With optB88-vdW, we obtain for the point defect Rb(Ba) in tetragonal BTO (space group P4mm) (1 in 8) (remark: doubtful: it includes the strain energy of another functional's geometry) a substitution energy of 4.63 eV.
Calculations on Cu8Ge2La4PSb5 (space group I-42m) with MACE-MPA-0 (machine-learned potential) yield a formation energy of -0.57 eV per atom.
With DFT-HSE06, we obtain for the point defect V(Ga)^{×} (next to 10 Al and 2 Ga) in Al7Ga5 (space group C2/m) (36-atom cell, Al-rich) (remark: doubtful: it includes the strain energy of another functional's geometry) a formation energy of 0.35 eV.
With DFT-HSE06, we obtain for the point defect Ni(Fe) in FeH2O5P (space group C2/c) (1 in 4) (remark: not the ground state) a lattice constant a of 6.670 Å, a lattice constant b of 7.752 Å, a lattice constant c of 7.364 Å, a mean distance from the doped site to its 6 nearest neighbours of 1.982 Å and a change in volume per atom of -1.633 %.
With DFT-HSE06, we obtain for a Fe3Sb2Ti2(11-20) slab (space group R3m) (8.3 Å film) (remark: doubtful: it includes the strain energy of another functional's geometry) a surface energy of 2.10 J/m².
Calculations on the (010) surface of Pt3Cu2In (space group Cmmm) (18.1 Å film) with BEEF-vdW (remark: doubtful: it includes the strain energy of another functional's geometry) yield a surface energy of 1.24 J/m².
With DFT-HSE06, we obtain for a HgSSe2Zn2(010) slab (space group Cm) (4.0 Å film) an electron affinity of 3.46 eV.
Calculations on the point defect Bi(Te) in a sheet of Pt3Se5Te (1 in 4) with DFT-r2SCAN yield a substitution energy of 1.06 eV.
Calculations on an AuMgSr(010) slab (space group Pnma) (8.9 Å film) with PET-OMat-S (machine-learned potential) yield a surface energy of 0.59 J/m².
Calculations on a Co2Cu3Pt2(001) slab (space group C2/m) (11.9 Å film) with DFT-PBEsol yield a work function of 4.55 eV.
Calculations on a N3Nb2Ti(11-20) slab (space group P-6m2) (4.4 Å film) with DFT-r2SCAN yield a work function of 3.80 eV.
With DFT-r2SCAN, we obtain for Ge2Pd2Sr (space group I4/mmm) a formation energy of -0.74 eV per atom.
Calculations on the point defect O(i)^{×} in Ba6Ga5N (space group R-3c) (24-atom cell) with DFT-r2SCAN (remark: doubtful: the average over energy may be far from the value at the Fermi level itself, and can even change the other way) yield a density of states within about 0.4 eV of the Fermi level of 0.343 states/eV per atom.
With DFT-r2SCAN, we obtain for Ti8Nb2CrSb5 (space group C2) a density of states within about 0.4 eV of the Fermi level of 0.800 states/eV per atom.
With DFT-r2SCAN, we obtain for the point defect Be(Co) in L10 CoPt (1 in 16) a density of states within about 0.4 eV of the Fermi level of 0.779 states/eV per atom, a spin polarisation near the Fermi level of -63.20 %, a net spin moment of the cell of 36.21 μB and a largest spin moment on one atom of 2.153 μB.
Calculations on the point defect V(Be)^{×} in BeTe2Zn (space group P-4m2) (32-atom cell) with PBEsol+D3(BJ) (remark: doubtful: the moment doesn't fit the electron count, so bands are partly filled on this k-mesh) yield a net spin moment of the cell of 0.862 μB and a largest spin moment on one atom of 0.069 μB.